DFT results

Calculations on AlCl3 adsorbed on a free monolayer of WSe2 (coverage 0.66 per nm², intact) with ωB97M-V//r²SCAN+rVV10 (remark: not checked against measurements) yield an adsorption energy (against half a free Al2Cl6 molecule) of -0.13 eV.
With r²SCAN-D4//PBE0-D3(BJ), we obtain for the gas-phase reaction Si(CH3)3(N(C(CH3)(NCH(CH3)2))(CH(CH3)2)) → Si(CH3)3(N(C(CH3)(NH))(CH(CH3)2)) + CH3CHCH2 (remark: the same calculation in ωB97M-V missed its lab check on main-group barriers) an activation enthalpy at 298 K (one step) of 250.1 kJ/mol.
Calculations on H2O2 precursor or reactant on an unpassivated cubic TaN (100) surface, distorted (not dissociated, surface concentration 0.65E14 cm-2) with r²SCAN+rVV10 (remark: the thin slab distorts; the surface is metastable, as it has a lower form; at best metastable, as a reacted form is lower in r2SCAN+rVV10) yield a shortest bond from adsorbate O to surface Ta of 2.26 Å, a shortest hydrogen bond (O-H···N, from the adsorbate's H to the acceptor) of 1.76 Å, a largest change in O-H bond length on adsorption of 0.039 Å and a largest change in O-O bond length on adsorption of 0.012 Å.
With rev-vdW-DF2//r²SCAN+rVV10, we obtain for the reaction SiH3(NiPr2) → SiH3* + NiPr2* (SiH3(NiPr2) = (diisopropylamino)silane) on bare W(110) surface (1.13 nm² surface unit cell) (remark: r2SCAN+rVV10 missed its lab check on barriers) an activation barrier (from the adsorbed state) of 0.55 eV and a transition-state energy (relative to the separated reactants) of -2.61 eV.
Calculations on a surface Al atom (bonded to 3 O, and to N of the adsorbate; 0.7 Å below the adsorbate-free surface's top heavy atom) beside intact adsorbed NH on amorphous Al2O3 with 7.2 OH groups/nm² (adsorption density 0.90 nm⁻²) with r²SCAN on r²SCAN+rVV10 geometries (remark: one small patch, and a learned potential made the glass; the surface is metastable, as it has a lower form; at best metastable, as a reacted form is lower; a bond of the surface opens) yield a Bader charge of Al (ground state) of 2.47 e and a Bader charge of Al (with the core hole, counting its charge) of 2.92 e.
Calculations on an isolated neutral He–Ni atom pair (lowest-energy state found, separate α and β spatial orbitals) with scalar-relativistic r²SCAN yield an expectation value of S² (0.25 Å apart) of 0.00, an expectation value of S² (0.3 Å apart) of 0.00, an expectation value of S² (0.35 Å apart) of 0.00, an expectation value of S² (0.4 Å apart) of 0.00, an expectation value of S² (0.45 Å apart) of 0.00 and an expectation value of S² (0.5 Å apart) of 0.00.
Calculations on Y3Pd4 in #148 (r²SCAN geometry) with r²SCAN + Boltzmann transport with a constant mean free path (remark: not checked against measurements) yield a transverse orbital magnetoresistance Δρ/ρ (averaged over three axes, with field times mean free path at 100 T nm) of 3.1 %, a transverse orbital magnetoresistance Δρ/ρ (averaged over three axes, with field times mean free path at 1000 T nm) of 61 %, a longitudinal orbital magnetoresistance Δρ/ρ (averaged over three axes, with field times mean free path at 100 T nm) of 1.7 % and a longitudinal orbital magnetoresistance Δρ/ρ (averaged over three axes, with field times mean free path at 1000 T nm) of 29 %.
Calculations on the reaction Ru(dmbd)(CO)3(g) + 6 (CH3)2NNH2(g) → Ru(s) + 6 CH3NCH2(g) + 6 HCN(g) + 3 CO(g) + 11 H2(g) (dmbd: 2,3-dimethylbutadiene) with optB88-vdW//rev-vdW-DF2 (remark: this method missed its lab check, putting depositions too far uphill) yield an electronic reaction energy of 13.64 eV, a reaction free energy with each gas at 1 bar (200 °C) of -2.67 eV, a reaction free energy with each gas at 1 bar (300 °C) of -5.39 eV and a reaction free energy with each gas at 1 bar (400 °C) of -8.13 eV.
Calculations on an O atom (bonded to Al and 2 Ru of the surface; one of 3 alike) of reacted O3 (split into 3 × O (on Al and Ru)) on bare (110) face of RuAl (adsorption density 1.00 nm⁻²) with r²SCAN ΔSCF on r²SCAN+rVV10 geometries (remark: not checked against measurements; other products may be lower) yield a core-level O 1s binding-energy shift (relative to O bonded to O in gaseous O3, after adding the adsorbate-free surface's work function) of -7.33 eV, an initial-state part of the O 1s shift (relative to O bonded to O in gaseous O3, after adding the adsorbate-free surface's work function) of -2.60 eV and a final-state (screening) part of the O 1s shift (relative to O bonded to O in gaseous O3, after adding the adsorbate-free surface's work function) of -4.73 eV.
Calculations on the reaction RuCpEt(CO)2 → Ru(C5H5)(CO)2* + Et* (RuCpEt(CO)2 = dicarbonyl(cyclopentadienyl)(ethyl)ruthenium) on hydroxylated m-ZrO2(-111) with 4.5 bridging OH/nm² (1.33 nm² surface unit cell) with rev-vdW-DF2//r²SCAN+rVV10 (remark: r2SCAN+rVV10 missed its lab check on barriers; a higher saddle may lie on the way; a lower path may exist; the saddle covers only part of the step) yield an activation barrier (from the adsorbed state) of 1.99 eV and a transition-state energy (relative to the separated reactants) of 1.27 eV.
Calculations on an O atom (bonded to 1 Si at 1.61 Å and 1 Al at 1.72 Å with an angle of 122°; 4.0 Å from the defect's centre; 0.8 Å into the amorphous SiO2 from the interface) at interstitial H (charge -1; 0.3 Å into the amorphous SiO2 from the interface) in a stack of amorphous Al2O3 on amorphous SiO2 with PBEsol ΔSCF on HSE06 geometries (remark: atoms' shifts narrowly missed their lab check; one small model of the interface; includes a wider rearrangement of the stack; atoms move off their sites; not converged with the cell's size) yield a core-level O 1s binding-energy shift (relative to the same atom without the defect) of -1.27 eV and an initial-state part of the O 1s shift (relative to the same atom without the defect) of -1.27 eV.
Calculations on CH3C(C)O_ads on molybdenum (321) with RPBE//rev-vdW-DF2 (remark: the same calculation in rev-vdW-DF2 missed its lab check) yield a formation energy (against CH4(g), H2O(g) and H2(g)) of 2.38 eV.
With HSE06 on r²SCAN geometries, we obtain for a Zn atom (bonded to 4 O; 3.91 Å from the defect) at an O vacancy (charge +2; the missing O was bonded to 2 Ga and 1 Zn; nearest metals Ga at 1.6 Å, Zn at 1.9 Å, Zn at 2.5 Å, Ga at 2.8 Å and Zn at 3.1 Å) in InGaZnO4 with an amorphous structure (remark: such values missed their lab check; a learned potential made the glass; includes a lasting rearrangement of the glass) a quadrupole coupling C_Q of ⁶⁷Zn of -25.3 MHz.
With HSE06, we obtain for interstitial Li in zinc-blende InP in F-43m (with the pure elements as reservoirs) (remark: a lower state may be missing; not checked against measurements) a formation energy with Fermi level in mid gap of -0.88 eV, a most stable charge with Fermi level in mid gap of 1 e and a formation energy with Fermi level at valence band top (charge +1) of -1.58 eV.
Calculations on the unimolecular gas-phase decomposition of Ru(CO)2(NH3) to Ru(CO)2 + NH3 with r²SCAN-D4//ωB97X-D3(BJ) (remark: not checked against measurements) yield a bond dissociation energy at 0 K of 1.46 eV.
Calculations on MoOCl4 adsorbed on SiO2 (amorphous, dried, strained exposed Si, 1.4 free OH/nm²) (1.45 nm² surface unit cell) with transition-state theory on optB88-vdW//r²SCAN+rVV10 (remark: not checked against measurements; one patch of a glass that a learned potential made; the slab has a lower form) yield a Arrhenius activation energy of molecular desorption (250 °C) of 0.78 eV, a log10 of the rate constant of molecular desorption in s⁻¹ (150 °C) of 8.1, a log10 of the rate constant of molecular desorption in s⁻¹ (250 °C) of 10.0, a log10 of the rate constant of molecular desorption in s⁻¹ (350 °C) of 11.1 and a log10 of the rate constant of molecular desorption in s⁻¹ (450 °C) of 12.0.
Calculations on the formation of Al(N(CH3)2)2Cl* and NiCl* from Al(N(CH3)2)2* and NiCl2* on the Al/Ni termination of NiAl(110) with rev-vdW-DF2 yield a Ni-Cl distance in the transition state (breaking bond) of 2.54 Å, a Al-Cl distance in the transition state (forming bond) of 2.92 Å, a magnitude of the transition state's imaginary frequency (rigid slab) of 65 cm-1, a net Bader charge on the adsorbate in the transition state of -1.09 e and a zero-point correction to the forward barrier of 0.02 eV.
Calculations on the splitting of SiH2CH2CHCH2* into CH2CHCH2* and SiH2* on the NiSi2(111) surface with silicon as the outermost layer with harmonic transition-state theory on rev-vdW-DF2 (remark: this method missed its lab check on barriers; no saddle, as the path falls straight to the products) yield a log10 of the forward rate constant in s⁻¹ (200 °C) of 3.6, a log10 of the forward rate constant in s⁻¹ (300 °C) of 5.4, a log10 of the forward rate constant in s⁻¹ (400 °C) of 6.7 and a log10 of the backward rate constant in s⁻¹ (300 °C, per site at unit coverages) of 7.6.
With LAK, we obtain for TiIrSi in #62 (r2SCAN-optimized geometry with lattice parameters b < a < c) a mean Fermi velocity of 2.29 ×10⁵ m/s.
Calculations on gaseous TaCl3 (name: tantalum trichloride) with PBE0-D3(BJ)//ωB97X-D3(BJ) (remark: not checked against measurements; a ground state's spin is unsure) yield a vertical ionization energy of 7.65 eV, an adiabatic ionization energy of 7.52 eV, a vertical electron affinity of 1.10 eV, an adiabatic electron affinity of 1.42 eV and an anion vertical detachment energy of 1.82 eV.
With HSE06 on r²SCAN+rVV10 geometries, we obtain for sphalerite-structure Ga0.75Sc0.25N:Lu (12.5 at.% of cations) (zero pressure, one Ga30Sc12Lu6N48 SQS) (remark: not checked against measurements) an energy relative to the wurtzite phase of 78.4 meV per formula unit.
With r²SCAN-D4//ωB97X-D3(BJ), we obtain for the gas-phase dissociation tBuNH2 → NHtBu + H (parent molecule: tert-butylamine) (remark: not checked against measurements) a bond dissociation energy at 0 K of 4.04 eV.
With PBEsol, we obtain for vacancies created by randomly removing Hf atoms in Al3Hf in #139 (D0₂₂ structure, 6.2 defects per 100 lattice sites, i.e. 25% of the Hf sublattice) a typical distance from Hf to the nearest Hf of 3.85 Å, a typical distance from Hf to the nearest Al of 2.76 Å and a typical distance from Al to the nearest Al of 2.73 Å.
With r²SCAN + Boltzmann transport, we obtain for Nb2AlC MAX phase in P63/mmc (remark: this method missed its lab check) a phonon-limited resistivity at 295 K (along a) of 11.9 μΩ cm, a phonon-limited resistivity at 295 K (along c) of 58.5 μΩ cm and a phonon-limited resistivity at 295 K (averaged over directions) of 16.2 μΩ cm.
Calculations on a vacancy of Ga next to a vacancy of P in zinc-blende GaP in F-43m (charge -3, spin 1/2, about Cs symmetry, nucleus: P with 4 Ga at 2.34 to 2.42 Å, 5.77 Å from the atom with the most spin, mean of 2 alike) with HSE06 (remark: the isotropic part lacks core polarization) yield a principal ³¹P hyperfine value (smallest in size) of 113 MHz, a principal ³¹P hyperfine value (middle in size) of 115 MHz and a principal ³¹P hyperfine value (largest in size) of 144 MHz.
With ωB97M(2)//PBE0-D3(BJ), we obtain for the gas-phase reaction CH3CHNC(CH3)NC(CH2)CH3 → CH3CHNC(CH3)NH + CH2CCH2 (remark: not checked against measurements) a reaction enthalpy at 298 K of 141.0 kJ/mol.
Calculations on Mg-doped, O-deficient tetragonal Hf0.5Zr0.5O2 (P42/nmc) with Mg on 6.25% of cation sites and compensating vacancies on 3.12% of O sites (in-plane cell vectors of the polar phase's (001) plane scaled by -2% biaxial strain, own orientation of lowest energy, one special quasi-random Hf15Zr15Mg2O62 cell) with r²SCAN+rVV10 (remark: not checked against measurements; the tetragonal cell is distorted, and is tetragonal only on average) yield a mean optical permittivity of 4.79.
Calculations on the third transition state in the aqueous cleavage of the Si-N bond of Si(NH2)(OH)2-NHSiH3 (a cluster model of silicon nitride) by acid hydrolysis with H3O⁺ (3 further explicit waters, etchant at 1 mol/L, associative path; at this point: H transfer) with B3LYP-D4/C-PCM yield a Si-N distance (bond to the leaving group) of 1.805 Å and a magnitude of the imaginary frequency of 917 cm-1.
With RPBE on r²SCAN+rVV10 geometries, we obtain for a shorted capacitor of polar (Pca21) Hf0.5Zr0.5O2 (001) between Ti-ended TiN(111) electrodes (8 cation planes thick, ordered alloy, rock-salt TiN strained to fit the film, abrupt single-domain model, polarization counted from cubic fluorite, with Ti in place of all the outermost cations at its top interface, at the top electrode) (remark: the same calculation in r2SCAN+rVV10 missed its lab check; sensitive to spin; includes any change in the interface's bonding) a change in the electron barrier on polarization switching (pointing away from the electrode minus toward it) of 0.59 eV.
Calculations on Co on Si's site in Mo3Si in Pm-3n with RPBE (remark: not checked against measurements; it's magnetic in only some functionals) yield a formation energy relative to that of Co's most stable site (extreme Mo-rich limit, where a native defect costs no energy) of 0.00 eV, a formation energy relative to that of Co's most stable site (extreme Si-rich limit, where a native defect costs no energy) of 1.60 eV and a formation energy relative to that of Co's most stable site (chemical potentials midway between their two extremes) of 0.00 eV.
Calculations on an ordered monolayer of the silanetriol C12H12O3Si (O-H* + R-Si(OH)3 → O-Si(OH)2R* + H2O, R = biphenyl-4-yl) on OH/NH-terminated β-Si3N4(0001) (6.0 and 6.0 nm⁻², respectively) (surface density 4 molecules per nm², 2 in each cell) with BEEF-vdW on rev-vdW-DF2 geometries (remark: this kind of calculation missed its lab check; such changes were mostly too negative; the silanes aren't cross-linked) yield a change in work function on coating (the step in the vacuum level, with no band bending) of -2.29 eV.
With HSE06+rVV10 on r²SCAN+rVV10 geometries, we obtain for a single W atom on free-standing graphene with an N-doped divacancy (4 rim C atoms replaced by N) (remark: not checked against measurements; leaving the opening costs more) a barrier to pass through the sheet from where it lands of 0.29 eV.